hexagonal PtBe (P6<sub>3</sub>/mmc, no. 194) by r²SCAN => shear modulus μ 76 GPa, modulus of elasticity 202 GPa
trigonal MnHfBr<sub>6</sub> (P-31c, no. 163) by r2SCAN+U+rVV10 => maximum magnetic moment on an individual atom 4.55 μB, saturation magnetization 0.00 T, energy gain of the FM state over the most stable alternative spin configuration -1 meV per magnetic atom
hexagonal Rb<sub>3</sub>Lu(O<sub>2</sub>)<sub>3</sub> (P6<sub>3</sub>/m, no. 176) by r²SCAN => net magnetic moment μ 0.00 μB per atom
tetragonal La<sub>2</sub>Pt (I4/mcm, no. 140), no spin by r²SCAN => shear modulus μ 12.5 GPa, modulus of elasticity 35.1 GPa
tetragonal Cs<sub>5</sub>CoCl<sub>4</sub>F<sub>4</sub> (P4/mmm, no. 123) by r²SCAN => net magnetic moment μ 0.00 μB per atom
LiH (P63/mmc) by PBE => shear modulus μ 21 GPa, modulus of elasticity 51 GPa [experimental value: LiH (Fm-3m): shear modulus 35.6 GPa (polycrystal, 298 K, 7Li isotope, ultrasound), Young's modulus 76 GPa (polycrystal, 298 K, 7Li isotope, ultrasound)]
FeSb2O6 (P-31m) by r2SCAN+U => average volume per atom 11.9 Å³ per atom
tetragonal Pu<sub>3</sub>Ga<sub>4</sub>Al<sub>5</sub> (P4/mmm, no. 123) by r²SCAN => net magnetic moment μ 0.00 μB per atom
monoclinic CaCo<sub>2</sub>O<sub>4</sub> (P2<sub>1</sub>/m, no. 11) by r2SCAN+U => enthalpy of formation -1.88 eV per atom
orthorhombic NiUO<sub>4</sub> (Imma, no. 74) by r2SCAN+U => crystal density 8.24 g/cc, signed distance to the hull of all other phases (positive above) 10 meV per atom
Sr2CoIrO6 (I4/m) by r²SCAN => maximum magnetic moment on an individual atom 2.80 μB, saturation magnetization 0.58 T, magnitude of the spin polarization at the Fermi level 100 %, energy gain of the FM state over the most stable alternative spin configuration 56 meV per magnetic atom
hexagonal Cr<sub>3</sub>Fe<sub>3</sub>GeAs<sub>2</sub> (P-62m, no. 189) by PBE => crystal density 7.74 g/cc, signed distance to the hull of all other phases (positive above) 57 meV per atom, energy of cohesion 4.18 eV per atom, electronic density of states at the Fermi level N(E<sub>F</sub>) 0.62 per eV per atom
Ag2ReO4 (I-42m) by r²SCAN => average volume per atom 29.6 Å³ per atom
orthorhombic La<sub>2</sub>Ni<sub>3</sub>Si<sub>5</sub> (Ibam, no. 72) by r²SCAN => shear modulus μ 80.1 GPa, modulus of elasticity 199 GPa
tetragonal Zr<sub>2</sub>AgH<sub>2</sub> (I4/mmm, no. 139) by rev-vdW-DF2 => crystal density 7.22 g/cc, signed distance to the hull of all other phases (positive above) 80 meV per atom, electronic density of states at the Fermi level N(E<sub>F</sub>) 0.68 per eV per atom
Na2CuAs (Cmcm) by PBE => computed band gap 0.64 eV